CsNaMnF6 (F-43m) by PBE+U (remark: doubtful) => mh* (harmonic average over directions) 3.247 m_0
Pb3HgTe4 (R3m) by rev-vdW-DF2 => mh* (harmonic average over directions) 0.417 m_0
Ga3AlSb4 (Pmm2), -0.75% uniaxial strain along [010] by mBJ => mh* (harmonic average over directions) 0.160 m_0
K4Ag2AsBi (Amm2) by DFT-LDA => mh* (harmonic average over directions) 1.452 m_0
Ba2PbTi3O9 (P4/mmm) by DFT (PBEsol) (remark: doubtful) => mh* (harmonic average over directions) 1.533 m_0
Ba2ZrSnO6 (Fm-3m), at 6 GPa by DFT (PBEsol) (remark: doubtful) => mh* (harmonic average over directions) 1.148 m_0
BaCaZrTiO6 (F-43m) by PBE+U (remark: doubtful) => mh* (harmonic average over directions) 1.230 m_0
LiSrP (P-62m) by DFT-LDA => mh* (harmonic average over directions) 0.280 m_0
LaBiAl2O6 (P42/mcm) by r2SCAN meta-GGA => mh* (harmonic average over directions) 1.061 m_0
GaAlN2 (Cm), ε_biax = +2% in the (001) plane, all other strains zero by DFT (PBE) => mh* (harmonic average over directions) 0.545 m_0, E(ε) − E(0) 11.44 meV atom⁻¹, mean biaxial stress (tension positive) 8.009 GPa
AgCuO (P4_322) by DFT (PBEsol) (remark: doubtful: the gap is so narrow that the bands may be inverted) => mh* (harmonic average over directions) 0.518 m_0
Sn3GeSi2N8 (Pm), +2% isotropic strain within the (001) plane by DFT (PBE) (remark: doubtful) => mh* (harmonic average over directions) 2.071 m_0
SnGeSi4N8 (Pm), -3% biaxial strain in the (001) plane, other dimensions held by DFT (PBE) (remark: doubtful) => mh* (harmonic average over directions) 1.691 m_0, E(ε) − E(0) 28.22 meV atom⁻¹
K2HF (P4/mmm), +3% biaxial strain in the (110) plane by r2SCAN meta-GGA => mh* (harmonic average over directions) 1.379 m_0, E(ε) − E(0) 5.737 meV atom⁻¹, mean biaxial stress (tension positive) 1.403 GPa
TiSn3S7Se (P3m1) by LAK => mh* (harmonic average over directions) 0.247 m_0
NaGe3P3 (Pmc2_1) by DFT (PBE) (remark: doubtful) => mh* (harmonic average over directions) 0.652 m_0